Simulation summary

compound & case & functional & remark & share of the assigned vibration in the band [%] \\
\hline
fluorinated wurtzite ZnO(10-10), with 11.9 F per nm² & band of the antisymmetric Zn-F stretch of F bonded to three Zn (mixed with the skeletal bend at Zn bonded to four F and O; skeletal bend at Zn bonded to two F and two O; 10 modes per cell), 1.3 nm² cell & r²SCAN+rVV10 & less sure, as it couples to atoms that were held & 45 \\
hydroxylated (101) face of α-cristobalite SiO2 with 4.9 OH nm⁻² present as single silanols & band of the Zr-Cl stretch of Cl bonded to Zr (one mode per cell) at the reacting site after the step Hf-O-H* + ZrCl4 → Hf-O-ZrCl3* + HCl (earlier: HfCl4 binds at O-H and loses Cl as HCl, then H2O replaces the grafted group's Cl with OH, releasing HCl (three times)), 1.6 nm² cell & r²SCAN+rVV10 & the product may have lower forms; less sure, as it couples to atoms that were held & 55 \\
adsorbate-free Ru(0001) & band of the rock of CH3 bonded to N (the highest in wavenumber of 3 such; one mode per cell) at the reacting site before the step NMe2* → MeN=CH2* + H* (earlier: NMe2 is adsorbed alone), 1.0 nm² cell & r²SCAN+rVV10 & - & 73 \\
hydroxylated monoclinic HfO2(-111), with 2.3 terminal OH and 2.3 bridging OH per nm² & band of the wag of CH2 bonded to C and Ga (mixed with the rock of CH3 bonded to C; 2 modes per cell) at the reacting site after the step O-H* + GaEt3 → O-GaEt2* + C2H6, 1.3 nm² cell & r²SCAN+rVV10 & the product may have lower forms & 54 \\
adsorbate-free Ir(111) & band of the skeletal bend at N bonded to two C, Hf and Ir (mixed with the Hf-N stretch of N bonded to two C, Hf and Ir; the higher in wavenumber of 2 such; one mode per cell) at the reacting site after the step Hf(NMe2)4 → Hf(NMe2)3* + NMe2*, 1.0 nm² cell & r²SCAN+rVV10 & the product may have lower forms & 30 \\
H/Si0.5Ge0.5(001)-(2×1) (covered except at the reacting site) & band of the rock of GeH3 bonded to Si (mixed with the motion of the slab's own bonds; 4 modes per cell) at the reacting site after the step Ge2H6(g) → GeH3* + GeH3* (at the two atoms of one dimer (bare Si and bare Si)), 2.5 nm² cell & r²SCAN+rVV10 & the product may have lower forms & 65 \\
β-Si3N4(0001) with 6.0 NH2 and 6.0 NH per nm² & band of the rock of CH3 bonded to Si (mixed with the bend of NH bonded to two Si; the 3rd highest in wavenumber of 3 such; one mode per cell) at the reacting site after the step N-H* + SiMe3Cl → N-SiMe3* + HCl, 1.5 nm² cell & r²SCAN+rVV10 & the product may have lower forms; less sure, as it couples to atoms that were held & 77 \\
clean 2×1-reconstructed Si0.25Ge0.75(001) surface & band of the twist of SiH2 bonded to C and Si (mixed with the bend of SiH bonded to two Ge and Si; rock of CH3 bonded to Si; one mode per cell) at the reacting site after the step SiH3CH3(g) → SiH2CH3* + H* (at the two atoms of one dimer (bare Si and bare Si)), 2.5 nm² cell & r²SCAN+rVV10 & the product may have lower forms & 47 \\
bare Mo(110) & band of the up-and-down vibration of H bonded to three Mo (mixed with the in-plane vibration of H bonded to three Mo; one mode per cell) at the reacting site before the step Et* + H* → C2H6 (earlier: C2H6 dissociates at a bond to H), 1.1 nm² cell & r²SCAN+rVV10 & - & 68 \\
bare Rh(111) & band of the skeletal bend at C bonded to Ni and O (mixed with the skeletal bend at Ni bonded to three C and three Rh; 2 modes per cell) at the reacting site after the step Ni(CO)4 → Ni(CO)3* + CO*, 1.0 nm² cell & r²SCAN+rVV10 & the product may have lower forms & 38 \\
MgO(111) covered with bridging OH at 13.1 per square nanometre & band of the symmetric Hf-N stretch of N bonded to two C and Hf (one mode per cell) at the reacting site after the step O-H* + Hf(NMe2)4 → O-Hf(NMe2)3* + HNMe2, 0.9 nm² cell & r²SCAN+rVV10 & the product may have lower forms; less sure, as it couples to atoms that were held & 16 \\
adsorbate-free Cu(111) & band of the skeletal bend at C bonded to Mo and O (mixed with the skeletal bend at Mo bonded to five C and four Cu; the highest in wavenumber of 3 such; 3 modes per cell) at the reacting site after the step Mo(CO)6 → Mo(CO)5* + CO*, 0.9 nm² cell & r²SCAN+rVV10 & the product may have lower forms & 54 \\